DFT results

[PBE+D3(BJ)] VSSe in P63mc: lattice parameter a = 3.217 Å, unit cell dimension c = 11.96 Å, calculated density = 5.020 g/cm^3, average nearest-neighbour interatomic distance = 2.388 Å, average interlayer spacing = 5.978 Å